DFT results

| crystal | case | theory | remark | result |
|---|---|---|---|---|
| the reaction Sc(N(CH3)2)3* → Sc(CH3NCH2)(N(CH3)2)2* + H* on Al/Sc-terminated Al3Sc(111) precovered with 10.3 H per nm² | 2.03 nm² cell | harmonic transition-state theory on optB88-vdW//rev-vdW-DF2 | the same calculation in rev-vdW-DF2 missed its lab check on clean surfaces' barriers; the surface itself rearranges; may be too fast, as any rise to the separated fragments isn't counted | log10 of the forward rate constant in s⁻¹ (200 °C) 1.7; log10 of the forward rate constant in s⁻¹ (300 °C) 3.6; log10 of the forward rate constant in s⁻¹ (400 °C) 5.0 |
| the reaction SiH3N(CH3)2* → SiH2N(CH3)2* + H* on Si-terminated tetragonal MoSi2(112) precovered with 8.1 Cl per nm² | 1.24 nm² cell | harmonic transition-state theory on rev-vdW-DF2 | this method missed its lab check on clean surfaces' barriers; the surface itself rearranges; the layer has a lower arrangement that the search missed; the saddle has no imaginary mode on a rigid slab; may include a further rebuilding of the surface; may be too fast, as any rise to the separated fragments isn't counted | log10 of the forward rate constant in s⁻¹ (200 °C) -4.7; log10 of the forward rate constant in s⁻¹ (300 °C) -1.9; log10 of the forward rate constant in s⁻¹ (400 °C) 0.1 |
| SiH2I2* → SiHI2* + H* step on Si-terminated t-WSi2(112) at a CO precoverage of 9.6 nm⁻² | A = 1.24 nm² | harmonic transition-state theory on r2SCAN+rVV10//rev-vdW-DF2 | the same calculation in rev-vdW-DF2 missed its lab check on clean surfaces' barriers; the surface itself rearranges; the layer rearranges into a lower form than its reference; an adsorbed state may be short-lived; the layer has a lower arrangement that the search missed; counts from the reactant's rearranged layer; the search may have missed a lower arrangement of the layer; may include a further rebuilding of the surface; the layer is metastable; only an estimate, as no saddle converged | log10 of the forward rate constant in s⁻¹ (200 °C) -11.5; log10 of the forward rate constant in s⁻¹ (300 °C) -7.3; log10 of the forward rate constant in s⁻¹ (400 °C) -4.3 |
| dissociation of adsorbed CF4 into adsorbed CF3 and F on Rh(100) | - | harmonic transition-state theory on RPBE//rev-vdW-DF2 | the program warned about an electronic state | log10 of the forward rate constant in s⁻¹ (200 °C) -5.8; log10 of the forward rate constant in s⁻¹ (300 °C) -2.4; log10 of the forward rate constant in s⁻¹ (400 °C) 0.0; log10 of the backward rate constant in s⁻¹ (300 °C, per site at unit coverages) -2.1; log10 of the reaction probability per collision from the gas (300 °C) -17.9 |
| reaction Ni(CH2CHCH2)(Cp)* → Ni(CH2CCH2)(Cp)* + H* on Ni-terminated δ-Ni2Si(100) (axes b < a < c) precovered with 3.8 Cl per nm² | A = 1.05 nm² | harmonic transition-state theory on r2SCAN+rVV10//rev-vdW-DF2 | the same calculation in rev-vdW-DF2 missed its lab check on clean surfaces' barriers; the layer rearranges into a higher form than its reference, and a lower one may exist; may be too fast, as any rise to the separated fragments isn't counted | log10 of the forward rate constant in s⁻¹ (200 °C) -0.6; log10 of the forward rate constant in s⁻¹ (300 °C) 1.8; log10 of the forward rate constant in s⁻¹ (400 °C) 3.5; log10 of the reaction probability per collision from the gas (300 °C, if the layer doesn't block it) 0.0 |
| the reaction N2H4* → NH2NH* + H* on Ir(211) precovered with 1.6 hfac per nm² | 1.82 nm² cell, hfac: hexafluoroacetylacetonate | harmonic transition-state theory on RPBE//rev-vdW-DF2 | - | log10 of the forward rate constant in s⁻¹ (200 °C) 3.8; log10 of the forward rate constant in s⁻¹ (300 °C) 5.4; log10 of the forward rate constant in s⁻¹ (400 °C) 6.5; log10 of the backward rate constant in s⁻¹ (300 °C, per site at unit coverages) 3.5 |
| reaction SiH3Cl* → SiH3* + Cl* on Si-terminated PtSi(011) (axes b < a < c) precovered with 3.8 CH2CHCH2 per nm² | A = 1.58 nm² | harmonic transition-state theory on optB88-vdW//rev-vdW-DF2 | the same calculation in rev-vdW-DF2 missed its lab check on clean surfaces' barriers; the barrier may be too high, as the path starts above the reactants' lowest state | log10 of the forward rate constant in s⁻¹ (200 °C) 0.9; log10 of the forward rate constant in s⁻¹ (300 °C) 2.7; log10 of the forward rate constant in s⁻¹ (400 °C) 4.0; log10 of the backward rate constant in s⁻¹ (300 °C, per site at unit coverages) -4.4; log10 of the reaction probability per collision from the gas (300 °C, if the layer doesn't block it) -8.3 |
| decomposition of surface-bound CH3CH2OH to surface-bound CH3CH2O and H on Mo(110) with 4.5 coadsorbed N(CH3)2 per nm² | A = 1.12 nm² | harmonic transition-state theory on RPBE//rev-vdW-DF2 | the layer rearranges into a higher form than its reference, and a lower one may exist; the reactant is unbound in this method, so this means little | log10 of the forward rate constant in s⁻¹ (200 °C) 6.8; log10 of the forward rate constant in s⁻¹ (300 °C) 7.7; log10 of the forward rate constant in s⁻¹ (400 °C) 8.4 |
| TiCl4* → TiCl3* + Cl* on Si/Ti-terminated Ti5Si3(0001) | - | harmonic transition-state theory on optB88-vdW//rev-vdW-DF2 | the same calculation in rev-vdW-DF2 missed its lab check on barriers; the program warned about an electronic state; it probably has a faster way to split | log10 of the forward rate constant in s⁻¹ (200 °C) 11.5; log10 of the forward rate constant in s⁻¹ (300 °C) 11.6; log10 of the forward rate constant in s⁻¹ (400 °C) 11.8; log10 of the backward rate constant in s⁻¹ (300 °C, per site at unit coverages) -7.3; log10 of the reaction probability per collision from the gas (300 °C) 0.0 |
| the reaction Ru(hfac)2(CO)2* + O* → Ru(CF3C(O)CC(CF3)O)(hfac)(CO)2* + OH* on Ru(0001) precovered with 5.0 O per nm² | 1.59 nm² cell, hfac: hexafluoroacetylacetonate | harmonic transition-state theory on optB88-vdW//rev-vdW-DF2 | the same calculation in rev-vdW-DF2 missed its lab check on clean surfaces' barriers; may be too fast, as any rise to the separated fragments isn't counted | log10 of the forward rate constant in s⁻¹ (200 °C, per site at unit coverages) -6.3; log10 of the forward rate constant in s⁻¹ (300 °C, per site at unit coverages) -2.9; log10 of the forward rate constant in s⁻¹ (400 °C, per site at unit coverages) -0.4 |
| cyclo[C(CH2CH3)(SiCl3)CHCHCHCH](ads) → cyclo[C(CH2CH3)(SiCl2)CHCHCHCH](ads) + Cl(ads) on Ni/Si-terminated NiSi(010), axes ordered b < a < c | - | harmonic transition-state theory on optB88-vdW//rev-vdW-DF2 | the same calculation in rev-vdW-DF2 missed its lab check on barriers | log10 of the forward rate constant in s⁻¹ (200 °C) -1.1; log10 of the forward rate constant in s⁻¹ (300 °C) 1.4; log10 of the forward rate constant in s⁻¹ (400 °C) 3.2; log10 of the backward rate constant in s⁻¹ (300 °C, per site at unit coverages) -9.2; log10 of the reaction probability per collision from the gas (300 °C) -0.6 |
| reaction SiH2Cl2* → SiH2Cl* + Cl* on Si-terminated MnP-type RhSi(011) (axes b < a < c) precovered with 4.4 CH2CHCH2 per nm² | A = 1.58 nm² | harmonic transition-state theory on rev-vdW-DF2 | this method missed its lab check on clean surfaces' barriers; the barrier may be too high, as the path starts above the reactants' lowest state; the layer rearranges into a higher form than its reference, and a lower one may exist | log10 of the forward rate constant in s⁻¹ (200 °C) -14.4; log10 of the forward rate constant in s⁻¹ (300 °C) -9.9; log10 of the forward rate constant in s⁻¹ (400 °C) -6.8; log10 of the reaction probability per collision from the gas (300 °C, if the layer doesn't block it) -22.8 |
| isomerization of the cyclic adsorbate cyclo[C(CH3)(O)CHCHCHCH]* to ring-opened CH3C(O)CHCHCHCH* on Pt(111) | - | harmonic transition-state theory on rev-vdW-DF2 | this method missed its lab check on barriers | log10 of the forward rate constant in s⁻¹ (200 °C) 5.3; log10 of the forward rate constant in s⁻¹ (300 °C) 6.8; log10 of the forward rate constant in s⁻¹ (400 °C) 7.9; log10 of the backward rate constant in s⁻¹ (300 °C) 2.4 |
| dissociation SiH3Cl* → SiH2Cl* + H* on the mixed Ru/Si-terminated RuSi(110) surface (CsCl structure) precovered with 2.1 tmm per nm² | 0.97 nm² cell, tmm: trimethylenemethane | harmonic transition-state theory on optB88-vdW//rev-vdW-DF2 | the same calculation in rev-vdW-DF2 missed its lab check on clean surfaces' barriers; it may split as it lands | log10 of the forward rate constant in s⁻¹ (200 °C) 10.8; log10 of the forward rate constant in s⁻¹ (300 °C) 11.3; log10 of the forward rate constant in s⁻¹ (400 °C) 11.6 |
| the reaction AlH2(EtCp)* → AlH(EtCp)* + H* on Al-terminated Ni2Al3(10-11) | - | harmonic transition-state theory on RPBE//rev-vdW-DF2 | an adsorbate's ring lies on the surface, and has nearly left its metal | log10 of the forward rate constant in s⁻¹ (200 °C) 13.0; log10 of the forward rate constant in s⁻¹ (300 °C) 13.1; log10 of the forward rate constant in s⁻¹ (400 °C) 13.1 |
| the reaction H2* + Cl* → HCl* + H* on Al/Cu-terminated θ-CuAl2(101) | - | harmonic transition-state theory on optB88-vdW//rev-vdW-DF2 | the same calculation in rev-vdW-DF2 missed its lab check on barriers | log10 of the forward rate constant in s⁻¹ (200 °C, per site at unit coverages) -3.7; log10 of the forward rate constant in s⁻¹ (300 °C, per site at unit coverages) -1.4; log10 of the forward rate constant in s⁻¹ (400 °C, per site at unit coverages) 0.2; log10 of the backward rate constant in s⁻¹ (300 °C, per site at unit coverages) 10.7 |
| reaction Al(EtCp)I* → AlI* + (EtCp)* on Al-terminated NiAl(100) | - | harmonic transition-state theory on RPBE//rev-vdW-DF2 | an adsorbate's ring lies on the surface, and has nearly left its metal; the barrier may be far too high, as the path may not begin at the reactant's lowest pose | log10 of the forward rate constant in s⁻¹ (200 °C) 11.7; log10 of the forward rate constant in s⁻¹ (300 °C) 12.2; log10 of the forward rate constant in s⁻¹ (400 °C) 12.5 |
| reaction Ru(acac)3* → Ru(CH3C(O)CC(CH3)O)(acac)2* + H* on Al-terminated RuAl(100) precovered with 14.9 Al per nm² | 1.61 nm² cell, acac: acetylacetonate | harmonic transition-state theory on r2SCAN+rVV10//rev-vdW-DF2 | the same calculation in rev-vdW-DF2 missed its lab check on clean surfaces' barriers; the barrier may be far too high, as the path may not begin at the reactant's lowest pose; the layer is metastable; the barrier may be too low, as DFT didn't follow the whole path; may be too fast, as any rise to the separated fragments isn't counted | log10 of the forward rate constant in s⁻¹ (200 °C) -1.4; log10 of the forward rate constant in s⁻¹ (300 °C) 1.3; log10 of the forward rate constant in s⁻¹ (400 °C) 3.2; log10 of the reaction probability per collision from the gas (300 °C) 0.0 |
| reaction ZrBr3* → ZrBr2* + Br* on Al-terminated D023-ZrAl3(110) | - | harmonic transition-state theory on RPBE//rev-vdW-DF2 | - | log10 of the forward rate constant in s⁻¹ (200 °C) 10.7; log10 of the forward rate constant in s⁻¹ (300 °C) 11.1; log10 of the forward rate constant in s⁻¹ (400 °C) 11.3; log10 of the backward rate constant in s⁻¹ (300 °C, per site at unit coverages) 7.1 |
| Co(PF3)3(a) → Co(PF3)2(a) + PF3(a), CoSi2(110), Co/Si termination | - | harmonic transition-state theory on rev-vdW-DF2 | this method missed its lab check on barriers | log10 of the forward rate constant in s⁻¹ (200 °C) 3.9; log10 of the forward rate constant in s⁻¹ (300 °C) 5.4; log10 of the forward rate constant in s⁻¹ (400 °C) 6.5; log10 of the backward rate constant in s⁻¹ (300 °C, per site at unit coverages) 2.8 |
| reaction Al(CH3)* → Al* + CH3* on Al-terminated Al3Ta(110) precovered with 17.2 Al per nm² | A = 1.4 nm² | harmonic transition-state theory on rev-vdW-DF2 | this method missed its lab check on clean surfaces' barriers; the saddle has no imaginary mode on a rigid slab | log10 of the forward rate constant in s⁻¹ (200 °C) 3.6; log10 of the forward rate constant in s⁻¹ (300 °C) 5.0; log10 of the forward rate constant in s⁻¹ (400 °C) 5.9 |
| reaction Al(dmap)I2* → AlI2* + dmap* on Al/Cu-terminated η2-CuAl(001) (axes b < c < a) | dmap: 1-dimethylamino-2-propoxide | harmonic transition-state theory on RPBE//rev-vdW-DF2 | - | log10 of the forward rate constant in s⁻¹ (200 °C) 6.1; log10 of the forward rate constant in s⁻¹ (300 °C) 7.4; log10 of the forward rate constant in s⁻¹ (400 °C) 8.3; log10 of the backward rate constant in s⁻¹ (300 °C, per site at unit coverages) 9.0; log10 of the reaction probability per collision from the gas (300 °C) -6.0 |
| reaction Si(CH3)(N(CH3)2)* → N(CH3)2* + SiCH3* on W(110) | - | harmonic transition-state theory on rev-vdW-DF2 | this method missed its lab check on barriers | log10 of the forward rate constant in s⁻¹ (200 °C) 6.1; log10 of the forward rate constant in s⁻¹ (300 °C) 7.4; log10 of the forward rate constant in s⁻¹ (400 °C) 8.4; log10 of the backward rate constant in s⁻¹ (300 °C, per site at unit coverages) 1.5 |
| H2* → 2 H* on Al/Co-terminated CoAl(110) with 7.7 CH3 per nm² preadsorbed | A = 0.91 nm² | harmonic transition-state theory on optB88-vdW//rev-vdW-DF2 | the same calculation in rev-vdW-DF2 missed its lab check on clean surfaces' barriers; it may split as it lands | log10 of the forward rate constant in s⁻¹ (200 °C) -2.9; log10 of the forward rate constant in s⁻¹ (300 °C) -0.7; log10 of the forward rate constant in s⁻¹ (400 °C) 0.9 |